Calculated properties

Compound  Space group  System  Method  Remark  Work function [eV]
Ba4PtP  C2/c, no. 15  (001) slab, t_film = 9.5 Å  r2SCAN  -  2.29
FeIr2Rh  Pmm2, no. 25  (110) slab, t_film = 8.7 Å  rev-vdW-DF2  not the ground state  5.53
Ru2Rh  P-3m1  (10-10) surface, 9.3 Å film  r2SCAN  -  4.84
ScAuSi  P-6m2, no. 187  (11-20) slab, t_film = 6.3 Å  HSE06  -  4.40
CoPt  -  (10-10)-cut slab, roughly 9 Å in thickness, outermost Pt sites occupied by Ni  HSE06  -  4.84
ordered Hf0.5Zr0.5N  P6_3/mmc, no. 194  (11-20) slab, t_film = 6.3 Å  PBEsol  -  3.37
Hf3Mn2Ir  P4/mmm  (101) surface, 12.0 Å film  r2SCAN  -  3.51
Pd4Ag3  I4/mmm  (001) surface, 14.0 Å film  r²SCAN+D3(BJ)-ATM  -  4.32
Fe2Ge  -  (10-10) film, about 11 Å thick  PBEsol  -  4.76
Hf2Zr3N4  P-3m1, no. 164  (10-11) slab, t_film = 5.4 Å  PBEsol  -  3.43
FeCo3  P-3m1  (10-10) surface, 4.2 Å film  r2SCAN  -  4.87
TiNiGeSi  Pmn2_1, no. 31  (100) slab, t_film = 3.8 Å  MS1  -  4.54